First-principles data

substrate-free HfO2 film 8 cation layers thick, cut parallel to the (011) plane of the monoclinic P21/c crystal, with 3 adsorbed HCl per face in a 37 Å² surface unit cell by r2SCAN on r2SCAN+rVV10 geometries (remark: not checked against measurements) → γ_surf (mean of both faces, relative to the crystal and free HCl at 0 K) -0.23 J/m2, ΔE vs. bulk m-phase (P21/c) and free HCl at 0 K -67.5 meV per cation, ΔE_ads per HCl vs. the bare slab (exothermic if negative) -1.538 eV
Pca2_1 ZrO2 (001) slab in vacuum (6 cation layers), polar axis c, in-plane lattice relaxed, with areas as cut, with 1 × (OH⁻ added on the positive face and H⁺ added on the negative face) per 27 Å² cell by HSE06 on r2SCAN+rVV10 geometries (remark: not checked against measurements) → γ_surf (mean of both faces, relative to the crystal and free H2O at 0 K) 1.13 J/m2, ΔE vs. bulk m-phase (P21/c) and free H2O at 0 K 376.9 meV per cation, polymorph energy of the bulk from which the slab was cut, measured from the monoclinic (P21/c) bulk 62.7 meV per cation
freestanding (010)-oriented antipolar Pbca Hf0.5Zr0.5O2 thin film with a thickness of 6 cation layers, indexing basis (a, b, c) = (10.0, 5.2, 5.1) Å, interleaved Hf and Zr planes, ε∥ = -1.5% (biaxial), both faces bare by PBEsol on r2SCAN+rVV10 geometries (remark: not checked against measurements) → γ_surf (mean of both faces, relative to the equally strained crystal) 1.79 J/m2, energy relative to the unstrained bulk monoclinic (P21/c) phase 514.3 meV per cation, E_rel of the parent bulk at equal strain (ref. unstrained bulk m-phase, P21/c) 56.5 meV per cation, magnitude of the vacuum-level offset between the two faces 0.19 eV
freestanding Ga2O3 membrane with (100) faces and 6 cation layers, taken from the β polymorph (C2/m), indexed on a 12.2 × 3.0 × 5.8 Å cell, 2×1 cell, with 1 × (O replaced by 2 F) on each face per 35 Å² cell by one-shot HSE06 on r2SCAN+rVV10 orbitals and geometries (remark: not checked against measurements) → γ_surf (mean of both faces, relative to the crystal and free HF and H2O at 0 K) 0.35 J/m2, energy relative to the bulk β (C2/m) phase and free HF and H2O at 0 K 64.7 meV per cation, reaction energy ΔEr of the pristine film with HF, releasing H2O, per O replaced by 2 F (negative if favourable) -0.411 eV, ΔIP vs. bare film (bulk VBM reference, mean of both surfaces) 2.23 eV
free-standing TiO2 in the rutile structure (P42/mnm, (101) slab, thickness = 6 cation layers), 2×1 supercell, 5 HF adsorbed on each surface per 50 Å² cell by PBEsol on r2SCAN+rVV10 geometries (remark: not checked against measurements) → γ_surf (mean of both faces, relative to the crystal and free HF at 0 K) -1.09 J/m2, ΔE_ads per HF vs. the bare slab (exothermic if negative) -1.386 eV
Ni2Si (Pnma, no. 62), (1 1 1) surface plane, outer planes as cut: Ni/Ni/Ni/Ni at depths of 0.0/0.2/0.3/0.4 Å, axes: 5.0 × 3.7 × 7.0 Å by r2SCAN+rVV10//rev-vdW-DF2 (remark: not checked against measurements) → γ_surf (at mid-range chemical potentials) 3.05 J/m2